DFT results

Q: What does PBEsol give for W6Os7 (R-3m)?
A: The wavenumber of the lowest-lying optical phonon at the Brillouin zone centre (negative if imaginary) is -61.65 1/cm.

Task: estimate the GLLB-SC result for Rb$_{2}$InGaAs$_{2}$O (Cm) (under an applied pressure of 3 GPa).
Answer: CBM effective mass 0.31 m_0

Task: estimate the OFR2 result for CrNi5P (P4/mmm) (remark: doubtful: it includes the strain energy of another functional's geometry).
Answer: E$_{form}$ -0.22 eV atom⁻¹

Q: What does PBEsol give for SrCaY4O8 (F-43m) (ε_biax = -2.4% in the (001) plane, all other strains zero) (remark: doubtful)?
A: The directionally averaged hole effective mass (harmonic mean) is 1.464 m_0.